HSE06 gives Si on Al's site next to Si on Al's site in θ-Al2O3 [C2/m] (in its lowest form at each charge) (remark: not checked against measurements) a relaxation volume (charge state -2, electron reservoir at the VBM) of 15.6 Å3, a V_rel (q = -2, EF = CBM) of 1.1 Å3, a sensitivity of the defect formation energy to biaxial tensile strain in the (001) plane, charge state -2, electron chemical potential at the VBM of -175 meV/% and a strain coefficient of the formation energy for uniaxial stress along [100], tension positive, charge state q = -2, EF = VBM of -67 meV/%.

HSE06 predicts that O-site F paired with Hf-site Zr (F_O–Zr_Hf) in baddeleyite-type hafnium oxide (ground-state configuration in each charge state) (remark: not checked against measurements) has a relaxation volume (charge state -1, electron reservoir at the VBM) of 4.7 Å3, a V_rel (q = -1, EF = CBM) of 4.6 Å3, a sensitivity of the defect formation energy to biaxial tensile strain in the (001) plane, charge state -1, electron chemical potential at the VBM of -115 meV/% and a strain coefficient of the formation energy for uniaxial stress along [100], tension positive, charge state q = -1, EF = VBM of -88 meV/%.